crystal	symmetry	system	functional	plasma energy of the free electrons [eV]
Au₄NaK	F-43m, #216	-	r²SCAN, from the optical spectrum	5.30
AuCu₄Tb	F-43m, #216	-	r²SCAN, from the optical spectrum	3.44
Mo₃Si₄	I4/mmm, #139	-	r²SCAN, from the optical spectrum	2.43
ZrMg₂S₃	P-3m1, #164	-	r²SCAN+rVV10, from the optical spectrum	2.73
GaIn₆	P4/mmm, #123	-	r²SCAN, from the optical spectrum	7.67
hexagonal tungsten monocarbide	P-6m2, #187	wavelength: 633, thickness: 10	PBEsol, from the optical spectrum	3.32
Nb₂CaNaO₆	Pmn2₁, #31	-	r²SCAN, from the optical spectrum	3.56
B2 HgCa	-	-	r²SCAN+rVV10, from the optical spectrum	6.76